Simulation summary

TiTa2ZnC2 (space group P63/mmc), (10-10) surface
functional: DFT (r2SCAN)
surface energy: 2.2 J/m2

Sr₃₁Mg₁₆Sb₃₂ (space group Cm)
functional: DFT (r2SCAN)
formation energy: -1.1 eV/atom

TlF₂ (space group P6₃mc)
functional: DFT (r2SCAN)
shear modulus: 12 GPa
Young's modulus: 34 GPa

Ni₃₁FeO₃₂ (space group Pm3̄m)
functional: r²SCAN+U
volume: 9 Å³/atom